Calculated properties

optB88-vdW//rev-vdW-DF2 predicts that SiHCl3/Mo3Si(110) (Si termination, N(CH3)2 precoverage 3.7 nm⁻²) (1.35 nm² surface supercell) (remark: the same calculation in rev-vdW-DF2 missed its lab check on clean surfaces; the search may have missed a lower arrangement of the layer) has an adsorption energy, with more negative values meaning stronger binding of -0.48 eV.

LC-ωPBE-D3(BJ)/SMD//B3LYP-D4 predicts that the aqueous cleavage of the Si-O bond of Si(OH)3-OGe(OH)3 (a cluster model of SiGe's oxide) by HO2⁻ (keeping its O-O bond) (3 extra explicit H2O, [etchant] = 1 M, associative pathway) (remark: this method missed its lab check) has an activation free energy at 25 °C (largest rise from the reactants or any earlier minimum) of 57.5 kJ mol⁻¹ and a log10(k_Eyring/s⁻¹) per bond at 25 °C with 1 mol/L etchant of 2.7.

LC-ωPBE-D3(BJ)/SMD//B3LYP-D4 predicts that the aqueous hydrolysis of the silicon model compound SiH(SiH3)2-SiH3 at the Si-Si bond (direct path (no adduct), 1 extra explicit water, pure water) (remark: this method missed its lab check) has a G_rel of the reactant complex (RC) at 25 °C, with the infinitely separated reactants set to zero of 18.4 kJ mol⁻¹ and a G_rel of the product complex (25 °C, reference: infinitely separated reactants) of -19.7 kJ mol⁻¹.

DFT (r2SCAN) predicts that an O atom (bonded to 3 In and 1 Ga; 2.59 Å from the defect) at interstitial H (charge +1; as a hydroxyl; nearest metals In at 2.5 Å, In at 2.5 Å, In at 2.6 Å, In at 2.9 Å and Ga at 3.0 Å) in amorphous In-Ga-O with In:Ga = 2:1 (remark: such values missed their lab check; a learned potential made the glass) has an oxygen-17 quadrupolar coupling C_Q of 3.35 MHz and an EFG asymmetry parameter η of 0.73.

RPBE ΔSCF on r²SCAN+rVV10 geometries gives a surface W atom (bonded to O and 10 W, and to C of the adsorbate; 1.1 Å below the adsorbate-free surface's top heavy atom; one of 2 alike) beside reacted Mo(CO)6 (split into C5MoO5 (on O) and CO (on W)) on W(110)-(2×1) with 0.5 ML of O in threefold hollow sites (surface concentration Γ = 0.88 nm⁻²) (remark: its lab check passed, but had no case like this; other products may be lower) a W 4f7/2 core-level binding energy relative to EF (calibrated against one experimental peak) of 31.48 eV and a ΔEB(W 4f7/2) relative to the substrate line of 0.09 eV.

PBEsol on HSE06 geometries gives In on P's site in zinc-blende InP [F-43m] (charge -1, spin 1/2, about Cs symmetry) a N↑ − N↓ summed over all In atoms of 0.59 electrons and a N↑ − N↓ summed over all P atoms of 0.41 electrons.

transition-state theory with Eckart tunneling on PW6B95-D3(BJ)//ωB97X-D3(BJ) gives the gas-phase abstraction Ru(chd)(CO)3 + O → Ru(cyclo[CH2CHCHCHCHCH])(CO)3 + OH (chd: 1,3-cyclohexadiene) (remark: not checked against measurements; in ωB97M-V at 300 °C it's limited by collisions, so only an upper bound; a far lower saddle may exist; overstated, as the saddle lies below the reactants; the pair may be trapped as a complex; a second search found a slower path, over a saddle) a log₁₀ of the second-order rate constant (cm³ molecule⁻¹ s⁻¹) in the infinite-pressure limit at 100 °C of -9.2, a log₁₀ of the second-order rate constant (cm³ molecule⁻¹ s⁻¹) in the infinite-pressure limit at 200 °C of -9.2, a log₁₀ of the second-order rate constant (cm³ molecule⁻¹ s⁻¹) in the infinite-pressure limit at 300 °C of -9.2 and a log₁₀ of the second-order rate constant (cm³ molecule⁻¹ s⁻¹) in the infinite-pressure limit at 400 °C of -9.1.

DFT (r2SCAN) gives Nb [Im-3m] (under (110)[1-10] shear, all other stress components relaxed) (remark: past the first instability in r2SCAN) a smallest niobium–niobium separation at maximum stress between atoms that were neighbours at zero strain of 2.78 Å and a max. Nb-Nb interatomic distance at max. stress (zero-strain neighbor list) of 3.66 Å.

DFT (r2SCAN) predicts that dissolved Mn in TiSi [Pnma] (rich limits set by the pure elements or spontaneous vacancies, ignoring other compounds) (remark: this method missed its lab check) has an activation energy for Ti-vacancy-mediated diffusion at equilibrium under Ti-rich conditions, referenced to the most stable site of 7.62 eV and a Q (V_Ti mechanism, equilibrium, Si-rich, from the most stable site) of 4.75 eV.

DFT (r2SCAN) gives an O atom (neighbours Ga at 1.80 Å (which has 4 O), Ga at 1.81 Å (4 O), Zn at 1.94 Å (4 O); 2.79 Å from the defect) at an O vacancy (charge +2; the missing O was bonded to 2 Ga and 1 Zn; nearest metals Zn at 2.2 Å, Ga at 2.7 Å, Ga at 3.3 Å, Ga at 3.5 Å and Zn at 3.5 Å) in amorphous Ga-Zn-O with Ga:Zn = 2:1 (remark: such values missed their lab check; a learned potential made the glass) an oxygen-17 quadrupolar coupling C_Q of 4.88 MHz and an EFG asymmetry parameter η of 0.44.

r²SCAN-D4/SMD//B3LYP-D4 with no outer waters gives the aqueous conversion of [Ta(C3H4O3)(OH)4]⁻ (distorted octahedral, singlet, ligand bound by 1 alcohol O and 1 carboxyl O) to [TaO(C3H4O3)(OH)2]⁻ (square pyramidal, singlet, ligand bound by 1 alcohol O and 1 carboxyl O) (balanced by liquid water; ligand, in any protonation state: L-lactate) (remark: not checked against measurements) a Gibbs energy change under standard-state conditions at 25 °C of 15.0 kJ mol⁻¹.

HSE06 on r²SCAN geometries predicts that an O atom (neighbours Ga at 1.83 Å (which has 3 O), Ga at 1.90 Å (4 O), In at 2.15 Å (5 O); 3.0 Å from the defect) at an O vacancy holding one H (charge +1; as H on metal; the missing O was bonded to 3 Ga; nearest metals Ga at 1.9 Å, Ga at 2.2 Å, Ga at 2.5 Å, Ga at 3.4 Å and Ga at 3.4 Å) in amorphous In-Ga-O with In:Ga = 1:5 (remark: such values missed their lab check; a learned potential made the glass; includes a lasting rearrangement of the glass) has an oxygen-17 quadrupolar coupling C_Q of 4.50 MHz and an EFG asymmetry parameter η of 0.69.